formula & case & functional & remark & result \\
\hline
one V atom on free-standing monolayer 1T-PtSe2 with one Pt vacancy & - & HSE06+rVV10 on r2SCAN+rVV10 geometries & the same calculation in r2SCAN+rVV10 missed its lab check; the top is a crossing of two electronic states & penetration transition-state energy vs. free atom -2.79 eV; energy change from an adatom on the pristine sheet to the transition state for crossing the sheet -0.09 eV \\
one Ca atom on free-standing monolayer 1H-WS2 with two neighbouring S vacancies in the upper face & - & r2SCAN+rVV10 & this method missed its lab check & penetration transition-state energy vs. free atom 3.39 eV; transition-state energy for passing through the sheet, relative to bulk Ca 5.62 eV; energy change from an adatom on the pristine sheet to the transition state for crossing the sheet 4.60 eV \\
one Br atom on freestanding graphene with a di-vacancy & - & HSE06-D3(BJ) on r2SCAN+rVV10 geometries & r2SCAN+rVV10 missed the one such barrier measured; bonds of the sheet break open; partly strain, at r2SCAN+rVV10's lattice constant & energy of the membrane-crossing transition state relative to the separated atom and sheet 0.80 eV; relative energy at the transition state for passing through the sheet (reference ½ Br$_{2}$) 1.95 eV; energy at the highest point of the path through the sheet, relative to an adatom on the pristine sheet 1.38 eV \\
single Sc atom on freestanding 1T-PtSe$_{2}$ monolayer with two Se vacancies at nearest sites on opposite faces & - & rev-vdW-DF2 on r2SCAN+rVV10 geometries & the same calculation in r2SCAN+rVV10 missed its lab check; may not be converged & penetration transition-state energy vs. free atom -5.89 eV; energy change from an adatom on the pristine sheet to the transition state for crossing the sheet -1.66 eV \\
one Nb atom on free-standing monolayer 1T-PtSe2 with two Se vacancies, one in each face and as close as they can be & - & HSE06+rVV10 on r2SCAN+rVV10 geometries & the same calculation in r2SCAN+rVV10 missed its lab check; may not be converged & penetration transition-state energy vs. free atom -5.92 eV \\
one Se atom on free-standing monolayer h-BN, 21.8° tilt grain boundary (pentagons and heptagons, N–N bonds) & the relaxed defect's faces differ, one named the top side & rev-vdW-DF2 on r2SCAN+rVV10 geometries & r2SCAN+rVV10 missed the one such barrier measured; bonds of the sheet break open; partly strain, at r2SCAN+rVV10's lattice constant & energy of the membrane-crossing transition state relative to the separated atom and sheet 2.25 eV; energy at the highest point of the path through the sheet, relative to an adatom on the pristine sheet 2.92 eV \\
individual Cd atom on free-standing graphene with a pore-6 defect (six atoms of one ring removed), its 6 edge atoms each decorated with a single F & - & RPBE on r2SCAN+rVV10 geometries & the same calculation in r2SCAN+rVV10 missed its lab check & penetration transition-state energy vs. free atom 3.67 eV; energy change from an adatom on the pristine sheet to the transition state for crossing the sheet 3.55 eV \\
one Ta atom on free-standing pristine monolayer 1H-WSe2, at 2% biaxial tension & - & rev-vdW-DF2 on r2SCAN+rVV10 geometries & the same calculation in r2SCAN+rVV10 missed its lab check; the top is a crossing of two electronic states & penetration transition-state energy vs. free atom -1.70 eV \\
single In atom on freestanding pristine monolayer InSe & - & HSE06+rVV10 on r2SCAN+rVV10 geometries & the same calculation in r2SCAN+rVV10 missed its lab check; may not be converged & penetration transition-state energy vs. free atom 0.45 eV \\
one P atom on free-standing monolayer h-BN with a tetravacancy centred on a missing N (the N and its three neighbours) whose 6 edge atoms are O & - & RPBE-D3(0) on r2SCAN+rVV10 geometries & r2SCAN+rVV10 missed the one such barrier measured; partly strain, at r2SCAN+rVV10's lattice constant & energy of the membrane-crossing transition state relative to the separated atom and sheet 2.02 eV; energy at the highest point of the path through the sheet, relative to an adatom on the pristine sheet 2.15 eV \\
one Na atom on free-standing monolayer 1H-MoS2 with two S vacancies, one in each face and as close as they can be, at 6% biaxial tension & - & r2SCAN+rVV10 & this method missed its lab check; the highest hop lies on one face, not in the crossing & penetration transition-state energy vs. free atom -1.88 eV; transition-state energy for passing through the sheet, relative to bulk Na -0.74 eV; energy change from an adatom on the pristine sheet to the transition state for crossing the sheet 0.54 eV \\
one Y atom on free-standing monolayer 1T-PtS2 with two S vacancies, one in each face and as close as they can be & - & rev-vdW-DF2 on r2SCAN+rVV10 geometries & the same calculation in r2SCAN+rVV10 missed its lab check; the empty opening is metastable & penetration transition-state energy vs. free atom -5.60 eV; energy change from an adatom on the pristine sheet to the transition state for crossing the sheet -1.09 eV \\
single Cs atom on freestanding 1H-phase NbS$_{2}$ monolayer with two S vacancies on opposite faces at nearest sites & - & RPBE on rev-vdW-DF2 geometries & the same calculation in r2SCAN+rVV10 missed its lab check & penetration transition-state energy vs. free atom 1.95 eV; energy change from an adatom on the pristine sheet to the transition state for crossing the sheet 5.26 eV \\
single V atom on Te-deficient freestanding monolayer 1H-MoTe$_{2}$, one Te atom removed from the top surface & - & rev-vdW-DF2 on r2SCAN+rVV10 geometries & the same calculation in r2SCAN+rVV10 missed its lab check; the top is a crossing of two electronic states & penetration transition-state energy vs. free atom -1.57 eV; energy change from an adatom on the pristine sheet to the transition state for crossing the sheet 0.45 eV \\
one N atom on a suspended h-BN monolayer with a B-centred tetravacancy (the B and its three nearest neighbours removed) & - & HSE06-D3(BJ) on r2SCAN+rVV10 geometries & r2SCAN+rVV10 missed the one such barrier measured; bonds of the sheet break open; changing places with one of the sheet's atoms may be far easier; partly strain, at r2SCAN+rVV10's lattice constant & energy of the membrane-crossing transition state relative to the separated atom and sheet -6.53 eV; relative energy at the transition state for passing through the sheet (reference ½ N$_{2}$) -1.66 eV; energy at the highest point of the path through the sheet, relative to an adatom on the pristine sheet -6.33 eV \\
single Y atom on freestanding 1T-PtSe$_{2}$ monolayer with two Se vacancies at nearest sites on opposite faces & - & r2SCAN+rVV10 & this method missed its lab check & penetration transition-state energy vs. free atom -6.85 eV; transition-state energy for passing through the sheet, relative to bulk Y -2.52 eV; energy change from an adatom on the pristine sheet to the transition state for crossing the sheet -2.27 eV \\
one Br atom on free-standing pristine monolayer 1H-WSe2 & - & HSE06-D3(BJ) on r2SCAN+rVV10 geometries & r2SCAN+rVV10 missed the one such barrier measured; bonds of the sheet break open; new bonds form within the sheet; partly strain, at r2SCAN+rVV10's lattice constant & energy of the membrane-crossing transition state relative to the separated atom and sheet 6.56 eV; relative energy at the transition state for passing through the sheet (reference ½ Br$_{2}$) 7.71 eV \\
one S atom on free-standing monolayer h-BN with a four-atom hole (one N and its three neighbours) whose 6 rim atoms are replaced by O & - & HSE06-D3(BJ) on r2SCAN+rVV10 geometries & r2SCAN+rVV10 missed the one such barrier measured; a lower path may be missing; partly strain, at r2SCAN+rVV10's lattice constant & energy of the membrane-crossing transition state relative to the separated atom and sheet 0.78 eV; energy at the highest point of the path through the sheet, relative to an adatom on the pristine sheet 1.56 eV \\